Computed values

We ran DFT-r2SCAN on HgTi3C2 in P6_3/mmc and found that its density is 7.73 g/cm³, its energy above competing phases is -14 meV/atom, its cohesive energy is 5.77 eV/atom and its states at Fermi level is 0.34 per eV per atom.

When HgTiTeO6 in P312 is calculated with r²SCAN+rVV10, the density is 6.94 g/cm³, the energy above competing phases is 7 meV/atom and the cohesive energy is 4.52 eV/atom.

We ran DFT-r2SCAN on Bi2Pd15Sr3 in P4/mmm and found that its density is 10.48 g/cm³, its energy above competing phases is 103 meV/atom, its cohesive energy is 3.89 eV/atom and its states at Fermi level is 0.46 per eV per atom.

We ran r²SCAN+rVV10 on NiNa2TeO6 in R-3 and found that its density is 4.74 g/cm³ and its cohesive energy is 4.12 eV/atom.

We ran DFT-r2SCAN on In4Sc6AuAg4Li5O20 in C2/m and found that its density is 5.79 g/cm³ and its energy above competing phases is 54 meV/atom.

We ran r²SCAN+rVV10 on HfSb2 in C2/m and found that its density is 9.62 g/cm³, its energy above competing phases is 137 meV/atom, its cohesive energy is 4.45 eV/atom and its states at Fermi level is 0.28 per eV per atom.

We ran DFT-r2SCAN on Ni2B in Pa-3 and found that its density is 7.66 g/cm³, its energy above competing phases is 132 meV/atom, its cohesive energy is 5.32 eV/atom and its states at Fermi level is 0.37 per eV per atom. In experiments on Ni2B (I4/mcm), the density is 7.9 g/cm³ (298 K).

We ran r²SCAN+rVV10 on InAlN2 in Pmc21 and found that its density is 5.56 g/cm³, its energy above competing phases is 36 meV/atom and its cohesive energy is 4.87 eV/atom.

When Ti8SnO in C2221 is calculated with DFT-PBEsol, the density is 5.47 g/cm³, the energy above competing phases is 40 meV/atom and the states at Fermi level is 1.09 per eV per atom.

We ran r²SCAN+rVV10 on CdTl2Te4 in I-4 and found that its density is 6.81 g/cm³ and its cohesive energy is 2.52 eV/atom.

When MgRe2N4 in Pnnm is calculated with DFT-r2SCAN, the density is 10.05 g/cm³ and the cohesive energy is 5.68 eV/atom.

We ran DFT-r2SCAN on Bi4Re16Ta14Hf4Li in P4/mmm and found that its density is 16.44 g/cm³, its energy above competing phases is 25 meV/atom, its cohesive energy is 7.31 eV/atom and its states at Fermi level is 0.32 per eV per atom.

We ran r²SCAN+rVV10 on Cd2PbBr6 in R-3m and found that its density is 5.50 g/cm³, its energy above competing phases is 32 meV/atom and its cohesive energy is 2.65 eV/atom.

When PtKAsS2 in P2_1 is calculated with rev-vdW-DF2, the density is 5.08 g/cm³ and the energy above competing phases is 17 meV/atom.

When inverse perovskite BaLiH3 is calculated with DFT-r2SCAN, the density is 3.83 g/cm³, the energy above competing phases is -58 meV/atom and the cohesive energy is 2.75 eV/atom. In experiments on it, the density is 3.756 g/cm³ (perovskite, X-ray powder diffraction).

When La2CoTiO6 in P21/c is calculated with r²SCAN+U, the density is 6.45 g/cm³ and the energy above competing phases is -31 meV/atom.

When TiClF3 in I41/a is calculated with DFT-r2SCAN, the density is 2.22 g/cm³, the energy above competing phases is 19 meV/atom and the cohesive energy is 4.90 eV/atom.

We ran DFT-r2SCAN on PtNiSi4 in P4/mmm and found that its density is 6.98 g/cm³, its energy above competing phases is 45 meV/atom, its cohesive energy is 5.20 eV/atom and its states at Fermi level is 0.26 per eV per atom.

We ran DFT-r2SCAN on FeZn2 in P4/mmm and found that its density is 6.53 g/cm³, its energy above competing phases is 171 meV/atom, its cohesive energy is 2.39 eV/atom and its states at Fermi level is 0.48 per eV per atom.

We ran DFT-r2SCAN on W27C26O in P-6m2 (no spin) and found that its density is 15.63 g/cm³, its cohesive energy is 7.92 eV/atom and its states at Fermi level is 0.085 per eV per atom.

When AlMgLiSi3As6 in Cc is calculated with DFT-r2SCAN, the density is 3.68 g/cm³ and the cohesive energy is 3.55 eV/atom.

We ran r²SCAN+U on InFe15GdSi15O48 in P1 and found that its density is 4.24 g/cm³ and its energy above competing phases is 26 meV/atom.

When V5Ta5Rb6O28 in Cm is calculated with DFT-r2SCAN, the density is 5.66 g/cm³, the energy above competing phases is 20 meV/atom and the cohesive energy is 6.09 eV/atom.

When S-phase Al2CuMg is calculated with DFT-r2SCAN, the density is 3.64 g/cm³, the energy above competing phases is -27 meV/atom, the cohesive energy is 3.39 eV/atom and the states at Fermi level is 0.27 per eV per atom.